First-principles data

- a-InGaZnO4 model prepared by cooling at 270 K/ps, O atom (bonded to 1 In and 2 Ga; 2.66 Å from the defect) at interstitial H (charge -1; as H on metal; nearest metals Zn at 1.6 Å, Zn at 2.0 Å, In at 2.7 Å, Ga at 2.8 Å and Zn at 3.1 Å): LAK on r2SCAN geometries (remark: such values missed their lab check; a learned potential made the glass; usually not the lowest form at this charge; includes a lasting rearrangement of the glass) ¹⁷O NMR quadrupolar coupling parameter C_Q 5.19 MHz